Computed values

Gd6CoPt7 [R-3] | PBE+U | unit-cell edge length a 13.37 Å | lattice parameter c 5.758 Å
ZrTe5 [Cmcm], -3% biaxial strain in the (001) plane | rev-vdW-DF2 | average volume per atom 32 Å3/atom
AuAl [P21/m], +1.5% uniaxial strain along [001] | PBEsol | average volume per atom 17 Å3/atom
Co2Cu4AgAl [Pmm2] | RPA@PBEsol (remark: doubtful: it includes the strain energy of another functional's geometry) | formation energy 0.1 eV atom⁻¹
TaMo3Se8 [P-6m2], -0.8% biaxial strain in the (0001) plane | rev-vdW-DF2 | average volume per atom 21 Å3/atom
Y2Ni2Zn [Immm], +2.25% shear strain between [100] and [010] | SCAN+rVV10 | mean density of states in a window of roughly ±0.2 eV centred on EF 0.622 states/eV per atom
ordered AlAs0.4Sb0.6 [R3m] | r2SCAN+D3(BJ) | electron effective mass m* 0.13 m_0
NpCu4Al8 [I4/mmm] | PET-OMat-S (machine-learned potential) | average volume per atom 15 Å3/atom